Computed values

## cubic Cu in Fm3̄m, randomly placed Ti atoms on Cu sites, 5.8 per 100 lattice sites
PBEsol results
closest Ti···Ti contact: 2.62 Å
minimum interatomic distance r_min for Ti-Cu pairs: 2.51 Å
closest Cu···Cu contact: 2.46 Å